Computed values

Formula & Space group & Method & Result \\
\hline
Ba5N2S2 & C2/m & HSE06 hybrid DFT & average electron effective mass 0.37 m_e \\
SnPtS3Te & P3m1 & rVV10 & lowest ω_opt(Γ) (< 0 if imaginary) 32.43 cm^-1 \\